Calculated properties

formula & system & functional & remark & result \\
\hline
amorphous Ga-Zn oxide (Ga:Zn = 5:1) & Ga atom (bonded to 4 O; to 5 O without the defect; 2.42 Å from the defect) at an O vacancy (charge +2; the missing O was bonded to 3 Ga and 1 Zn; nearest metals Zn at 2.3 Å, Ga at 2.4 Å, Ga at 2.5 Å, Ga at 2.6 Å and Ga at 3.2 Å) & HSE06 on r2SCAN geometries & such values missed their lab check; a learned potential made the glass; includes a lasting rearrangement of the glass & C_Q (e²qQ/h) of ⁷¹Ga 26.0 MHz \\
amorphous InGaZnO4 (cooled at 3 K/ps) & Ga atom (bonded to 4 O at 1.82 to 1.86 Å) (the 2nd highest in coupling of 3 such), defect-free, quenched sample 6 & DFT (r2SCAN) & such values missed their lab check; a learned potential made the glass; the sign means little, as η is near 1 & C_Q (e²qQ/h) of ⁷¹Ga -8.2 MHz; asymmetry parameter of the nuclear quadrupole interaction 0.98 \\
Ga$_{2}$O$_{3}$ in the amorphous state & Ga atom (bonded to 5 O at 1.85 to 2.00 Å), defect-free, quenched sample 8 & DFT (r2SCAN) & such values missed their lab check; a learned potential made the glass & C_Q (e²qQ/h) of ⁷¹Ga -7.5 MHz; asymmetry parameter of the nuclear quadrupole interaction 0.57 \\
amorphous indium gallium oxide with an atomic In:Ga ratio of 1:2 & Ga atom (bonded to 4 O; 3.70 Å from the defect) at an O vacancy with one H 4.3 Å away (charge +1; as H on metal; the missing O was bonded to 1 In and 2 Ga; the metals nearest to the vacant site are Ga at 1.9 Å, In at 2.0 Å, Ga at 2.3 Å, In at 2.9 Å and Ga at 3.5 Å) & DFT (r2SCAN) & such values missed their lab check; a learned potential made the glass & C_Q (e²qQ/h) of ⁷¹Ga -14.3 MHz; asymmetry parameter of the nuclear quadrupole interaction 0.83 \\
amorphous oxide with a metal composition of In:Ga:Zn = 1:1:4 & Ga atom (bonded to 4 O; 3.86 Å from the defect) at an O vacancy (charge 0; the missing O was bonded to 4 Zn; nearest metals Zn at 1.6 Å, Zn at 1.9 Å, Zn at 1.9 Å, Zn at 3.0 Å and In at 3.6 Å) & DFT (r2SCAN) & such values missed their lab check; a learned potential made the glass & C_Q (e²qQ/h) of ⁷¹Ga 15.5 MHz; asymmetry parameter of the nuclear quadrupole interaction 0.61 \\
amorphous In-Ga oxide (In:Ga = 2:1) & Ga atom (bonded to 6 O; 3.48 Å from the defect) at an O vacancy holding one H (charge -1; as H on metal; the missing O was bonded to 2 In and 1 Ga; nearest metals Ga at 1.9 Å, In at 2.1 Å, In at 2.3 Å, In at 3.2 Å and Ga at 3.3 Å) & LAK on r2SCAN geometries & such values missed their lab check; a learned potential made the glass; metals trap two of the electrons, and in HSE06 such forms are almost never as stable as charge +1 & C_Q (e²qQ/h) of ⁷¹Ga 27.1 MHz \\
amorphous indium gallium oxide with an atomic In:Ga ratio of 1:5 & Ga atom (bonded to 4 O; 3.24 Å from the defect) at interstitial H (charge +1; as a hydroxyl; nearest metals Ga at 2.4 Å, Ga at 2.6 Å, Ga at 2.9 Å, Ga at 2.9 Å and In at 3.1 Å) & DFT (r2SCAN) & such values missed their lab check; a learned potential made the glass; includes a lasting rearrangement of the glass & C_Q (e²qQ/h) of ⁷¹Ga 18.5 MHz; asymmetry parameter of the nuclear quadrupole interaction 0.55 \\
amorphous In-Ga-Zn oxide (In:Ga:Zn = 1:4:1) & Ga atom (bonded to 4 O at 1.83 to 1.95 Å) (the 2nd highest in coupling of 3 such), defect-free, quenched sample 7 & DFT (r2SCAN) & such values missed their lab check; a learned potential made the glass & C_Q (e²qQ/h) of ⁷¹Ga 19.3 MHz; asymmetry parameter of the nuclear quadrupole interaction 0.53 \\
amorphous gallium zinc oxide with an atomic Ga:Zn ratio of 2:1 & Ga atom (bonded to 4 O; 3.87 Å from the defect) at interstitial H (charge +1; as a hydroxyl; nearest metals Ga at 2.4 Å, Zn at 2.5 Å, Zn at 2.6 Å, Ga at 2.8 Å and Ga at 3.1 Å) & LAK on r2SCAN geometries & such values missed their lab check; a learned potential made the glass & C_Q (e²qQ/h) of ⁷¹Ga 23.3 MHz \\
amorphous oxide with a metal composition of In:Ga:Zn = 2:1:2 & Ga atom (bonded to 4 O at 1.83 to 1.88 Å), defect-free, quenched sample 7 & HSE06 on r2SCAN geometries & such values missed their lab check; a learned potential made the glass & C_Q (e²qQ/h) of ⁷¹Ga 17.2 MHz \\
amorphous gallium zinc oxide with an atomic Ga:Zn ratio of 1:2 & Ga atom (neighbours O at 1.83, 1.88 and 1.89 Å; H at 1.62 Å; nearest metal Zn at 2.82 Å; 1.62 Å from the defect) at an O vacancy holding one H (charge -1; as H on metal; the missing O was bonded to 1 Ga and 3 Zn; nearest metals Ga at 1.8 Å, Zn at 2.1 Å, Zn at 2.2 Å, Zn at 2.8 Å and Zn at 3.2 Å) & DFT (r2SCAN) & such values missed their lab check; a learned potential made the glass; metals trap two of the electrons, and in HSE06 such forms are almost never as stable as charge +1 & C_Q (e²qQ/h) of ⁷¹Ga 14.1 MHz; asymmetry parameter of the nuclear quadrupole interaction 0.41 \\
amorphous oxide with a metal composition of In:Ga:Zn = 1:2:1 & Ga atom (bonded to 6 O; 3.78 Å from the defect) at interstitial H (charge -1; as H on metal; nearest metals Zn at 1.6 Å, Zn at 1.8 Å, Zn at 2.9 Å, In at 3.3 Å and Ga at 3.5 Å) & HSE06 on r2SCAN geometries & such values missed their lab check; a learned potential made the glass; usually not the lowest form at this charge; includes a lasting rearrangement of the glass & C_Q (e²qQ/h) of ⁷¹Ga -9.2 MHz \\